DFT results

At the vdW-DF level, the (11-20) surface of BaLaNO in R3m (7.5 Å film) (remark: doubtful: it includes the strain energy of another functional's geometry) shows a γ_surf of 0.98 J/m². At the DFT-PBEsol level, the (11-20) surface of Hf2Ni4ZnGa in P-3m1 (10.1 Å film) shows a γ_surf of 2.13 J/m². At the DFT-PBEsol level, AlNiRh2 (110) in Fm-3m (8.3 Å film) shows a γ_surf of 2.22 J/m². According to DFT-PBEsol, zirconium disulfide (100) in P21/m (4.8 Å film) has a γ_surf of 0.22 J/m². At the hybrid DFT (HSE06) level, the (110) surface of NbMo2 in I4/mmm (11.2 Å film) (remark: doubtful: it includes the strain energy of another functional's geometry) shows a γ_surf of 3.08 J/m². At the PET-OMat-S (machine-learned potential) level, the (100) surface of Co2PdNi in I-4m2 (7.3 Å film) shows a γ_surf of 2.11 J/m². At the MACE-MPA-0 (machine-learned potential) level, Ag4AlAu (010) in Cmmm (6.3 Å film) shows a γ_surf of 0.87 J/m². According to HSE12, Ir3LaMg3Y2 (010) in Amm2 (12.5 Å film) (remark: doubtful: it includes the strain energy of another functional's geometry) has a γ_surf of 1.28 J/m². At the vdW-DF-cx level, Rh2Zr (100) in Pnma (11.1 Å film) (remark: doubtful: it includes the strain energy of another functional's geometry) shows a γ_surf of 2.51 J/m². According to r²SCAN+rVV10, F6Mn2Sr (10-11) in P-31m (14.0 Å film) (remark: doubtful: it includes the strain energy of another functional's geometry) has a γ_surf of 0.57 J/m². At the DFT-PBEsol level, the (100) surface of Sc4AsTe3 in I4/mmm (8.5 Å film) shows a γ_surf of 0.47 J/m². According to MACE-MPA-0 (machine-learned potential), N3Sc2Y (100) in P4/nmm (8.2 Å film) has a γ_surf of 2.20 J/m². At the DFT-PBEsol level, the (010) surface of WV2IrO8 in Imm2 (9.9 Å film) shows a γ_surf of 0.85 J/m². According to hybrid DFT (HSE06), As2Fe4Y (100) in P42/mnm (7.1 Å film) (remark: doubtful: it includes the strain energy of another functional's geometry) has a γ_surf of 1.49 J/m². At the DFT (r2SCAN) level, the (11-20) surface of Hf2ZrNbN3 in R3m (7.9 Å film) shows a γ_surf of 2.33 J/m². According to r²SCAN+SOC, the (001) surface of rock-salt ThC in Fm-3m (7.9 Å film) has a γ_surf of 0.99 J/m².